Calculated properties

Q: What does GGA-PBEsol give for Mg4CuZn [I422]?
A: The bulk modulus is 55 GPa.

Q: What does r²SCAN give for Al3GaTi2O10 [Cm]?
A: The volume is 10 Å³ per atom.

Task: estimate the GGA-PBEsol result for the Pd2Pt3Fe4 (001) surface [C2/m, #12] (23.0 Å thick layer).
Answer: net magnetic moment 1.5 μB per atom

Q: What does GGA-PBEsol give for the NiPdPtFe (11-20) surface [R3m, #160] (5.3 Å thick layer)?
A: The calculated band gap is 0.0 eV.